compound, space group, case, method, remark, result
gallium monoarsenide, -, "Ga vacancy next to Si at the As position, charge -1, spin 1/2, about Cs symmetry, nucleus: As with 4 Ga at 2.45 to 2.47 Å, 3.99 Å from the atom with the most spin, mean of 2 alike", HSE06, this charge is never the stable one; the isotropic part lacks core polarization; in a test radical the isotropic part was over 25% off the all-electron value, "principal HFCC A(⁷⁵As), smallest in magnitude 21.5 MHz; ⁷⁵As A-tensor principal value (second largest in magnitude) 23.0 MHz; arsenic-75 hyperfine tensor eigenvalue with the largest absolute value 72.1 MHz"
clean monoclinic HfO2(001), -, "ordered monolayer of the sulfonic acid C6H6O3S (R-SO3H → RSO3* + H*, R = phenyl, H* on a surface anion)", r2SCAN+rVV10 on rev-vdW-DF2 geometries, "not checked against measurements; the surface may rebuild to a lower form; a small difference, which magnifies errors; at one density or more, includes a rearrangement of the surface", reaction energy per additional molecule as coverage goes from 2.53 to 3.79 nm⁻² (negative if favourable) -3.0 eV
α-cristobalite SiO2(101) with 4.9 NH2 per 100 Å², -, "etch step (*O)3Si(OH) + H2O(g) + H2O(g) → (*O)2Si(OH)2 + *OH + H2O(g) (H2O breaking the Si-O back bond, with a second H2O as the proton's relay), in-plane cell area of 1.63 nm²", HSE06-D3(BJ)//r2SCAN+rVV10, "not checked against measurements; a better way to the gas may need less; the surface is metastable, as it has a lower form", desorption energy of the gas-phase product 0.33 eV
V_C near the SiO2/4H-SiC(11-20) interface, -, "in 4H-SiC, 0.7 Å from interface 1, site coordinated by 4 Si", HSE06, one site in one model, "total spin magnetic moment (q = -2) 0.00 μ_B; d_min(Si–Si) across the vacancy, q = -2 2.37 angstrom"
Al2O3 on In3GaZn2O8 (both amorphous), -, O atom (bonded to 3 Al at 1.76 to 1.91 Å; 2.7 Å from the defect's centre; 4.2 Å into the amorphous Al2O3 from the interface) at an O vacancy with added F (charge +1; 1.8 Å into the amorphous Al2O3 from the interface) in a stack, PBEsol ΔSCF on HSE06 geometries, atoms' shifts narrowly missed their lab check; one small model of the interface; includes a wider rearrangement of the stack, "O 1s binding energy shift relative to the average inside the defect-free amorphous Al2O3 0.62 eV; initial-state contribution to the O 1s core-level shift relative to the mean line position inside defect-free amorphous Al2O3 0.58 eV; total minus initial-state O 1s BE shift, both measured from the mean line inside the amorphous Al2O3 with the defect absent 0.04 eV"
amorphous In-Ga-Zn oxide (In:Ga:Zn = 4:1:1), -, "Zn atom (bonded to 5 O; to 4 O without the defect; 3.07 Å from the defect) at an O vacancy with one H 4.1 Å away (charge -1; as H on metal; the missing O was bonded to 3 In and 1 Ga; the metals nearest to the vacant site are In at 1.6 Å, In at 1.7 Å, In at 2.5 Å, In at 3.3 Å and In at 3.4 Å)", r2SCAN, "such values missed their lab check; a learned potential made the glass; it may ionize in a larger cell; metals trap two of the electrons, and in HSE06 such forms are almost never as stable as charge +1", C_Q(⁶⁷Zn) -26.4 MHz; asymmetry parameter η of the electric field gradient tensor 0.81
gaseous MgPh2, -, name: diphenylmagnesium, ωB97X-D3(BJ), -, Hirshfeld partial charge on magnesium 0.66 e; Hirshfeld charge on each phenyl ligand -0.33 e
the transition state of the gas-phase silylation Pt(CH3)2(cod) + SiH2Cl2 → Pt(SiHCl2)(CH3)(cod) + CH4, -, "singlet path, step 2 of 2; cod: 1,5-cyclooctadiene", ωB97X-D3(BJ), -, magnitude of the imaginary wavenumber 917 cm^-1; r_Pt–H (extra reactant–reactant bond) 1.60 angstrom; Pt–H Mayer BO (additional inter-reactant bond) 0.58; r_C–Si (extra reactant–reactant bond) 2.78 angstrom; C–Si Mayer BO (additional inter-reactant bond) 0.12; Hirshfeld group charge Q of the atoms originating from the first reactant 0.23 e
β-gallia, C2/m, "Sn at the Ga position next to C at the O position, lowest-energy configuration for each charge state", DD-r2SCAN, not checked against measurements, "relaxation volume for q = -1, E_F at the VBM 16.2 Å^3; Ω_rel for q = -1 with E_F at the conduction-band minimum 9.0 Å^3; formation energy shift per percent of tensile biaxial (001) strain, q = -1, at E_F = E_V -308 meV/%; dE^f/dε under [100] uniaxial tension, charge state -1, E_F = E_V -86 meV/%"
gaseous BeCl, -, name: beryllium monochloride, binary-encounter-Bethe (BEB) theory on Hartree-Fock orbitals with an ωB97M-V threshold, this method missed its lab check, peak electron-impact TICS 5.35 Å²
zircon-type hafnium(IV) silicate, -, "interstitial H atom next to an O vacancy, charge +1, atom: O with 1 Si at 1.61 Å and 2 Hf at 2.19 to 2.23 Å, 2.4 Å from the defect", r2SCAN ΔSCF, such values missed their lab check; the H fills the vacancy, O 1s core-electron binding energy shift (ΔCEBE) relative to the pristine lattice 0.63 eV; initial-state term of ΔE_B(O 1s) (defective minus perfect crystal) 0.66 eV; screening contribution to the O 1s binding-energy shift with respect to the pristine crystal -0.03 eV
a-InGaO (In:Ga = 1:5), -, "Ga atom (bonded to 4 O; 3.46 Å from the defect) at an O vacancy with one H 2.9 Å away (charge -1; as H on metal; the missing O was bonded to 4 Ga; the metals nearest to the vacant site are Ga at 1.4 Å, Ga at 1.5 Å, Ga at 2.4 Å, Ga at 3.5 Å and Ga at 3.8 Å)", LAK on r2SCAN geometries, "such values missed their lab check; a learned potential made the glass; metals trap two of the electrons, and in HSE06 such forms are almost never as stable as charge +1", C_Q (e²qQ/h) of ⁷¹Ga 28.4 MHz
hafnium zirconate, P-1, "Cd at the Hf position, chemically ordered alloy", r2SCAN, -, distance between Cd and its nearest neighbor O in the 0 charge state 2.15 angstrom; Cd dopant offset from the lattice site at q = 0 0.11 angstrom; distance between Cd and its nearest neighbor O in the -1 charge state 2.15 angstrom; Cd dopant offset from the lattice site at q = -1 0.08 angstrom
bare Au(111), -, "ordered monolayer of the carboxylic acid C8H8O2 (R-COOH → RCOO* + ½ H2, R = benzyl), 3.43 molecules per nm², 1 per cell", rev-vdW-DF2, without the herringbone reconstruction, number of adsorbate–surface bonds averaged over the molecules 2 per molecule; average length of the bonds between the molecule's oxygen and surface gold 2.24 angstrom
4H-carborundum, P6_3mc, "Sc at the Si position next to F at the C position, 4H polytype, charge -1, spin 1/2, on the hexagonal site of Si and the quasi-cubic site of C, about Cs symmetry, nucleus: F with 1 Si at 1.61 Å and 1 Sc at 2.02 Å, part of the defect, 2.02 Å from the atom with the most spin", r2SCAN on HSE06 geometries, -, site spin magnetisation (Voronoi-cell integration) 0.052 electrons
F/Si(100) at a coverage of 13.5 atoms/nm² (starting from the clean p(2×2) buckled-dimer surface), -, "one impact of a neutral 25 eV Xe atom, normal incidence, aimed 0.1 Å from the highest Si atom, on a line passing 1.30 Å from F 0.8 Å above the top and 1.50 Å from F 0.6 Å above the top, slab at 0 K, depth measured below the host's highest atom, negative above it", r2SCAN molecular dynamics, "one trajectory, not a mean", lattice kinetic energy of the slab at time 592.7 fs 3.91 eV